Formula & Case & Theory & Remark & Result \\
\hline
hydroxylated α-cristobalite SiO$_{2}$(101) (single silanols, 4.9 OH/nm²) & O atom (in C6H17N2OZr; bonded to H and Zr; accepting an H bond from O) of the adsorbed product of the step O-Zr(NEtMe)3* + H2O → O-Zr(NEtMe)2(OH)* + HNEtMe (earlier: Zr(NEtMe)4 binds at O-H and loses NEtMe as HNEtMe), adsorbed at a surface density of 0.61 × 10¹⁴ per cm² & PBEsol ΔSCF on r²SCAN+rVV10 geometries & its lab check passed, but had no case like this; the product may have lower forms & BE(O 1s) relative to E$_{vac}$ of the surface prior to adsorption (single-line experimental calibration) 537.00 eV; O 1s core-level shift with respect to the substrate line -0.94 eV \\
hydroxylated α-Al2O3(1-102), with 4.1 terminal OH and 4.1 bridging OH per nm² & surface O atom (bonded to 4 Al; 3.5 Å below the surface's top heavy atom; O-Al 1.85 to 1.97 Å; one of 5 alike) & r²SCAN ΔSCF on r²SCAN+rVV10 geometries & - & vacuum-referenced O 1s core-level binding energy calibrated against one experimental peak 536.12 eV; O 1s core-level shift with respect to the substrate line 0.30 eV; O 1s CLS in the initial-state approximation, relative to the substrate peak 0.15 eV; O 1s final-state shift vs. the substrate line 0.15 eV \\
bare monoclinic HfO2(-111) & surface O atom (bonded to 2 Hf, and to C of the adsorbate; level with the adsorbate-free surface's top heavy atom) beside intact adsorbed acetylacetone (enol), coverage 0.76 per nm² & PBEsol ΔSCF on r²SCAN+rVV10 geometries & its lab check passed, but had no case like this; at best metastable, as a reacted form is lower & BE(O 1s) relative to E$_{vac}$ of the surface prior to adsorption (single-line experimental calibration) 536.66 eV; O 1s core-level shift with respect to the substrate line 1.01 eV \\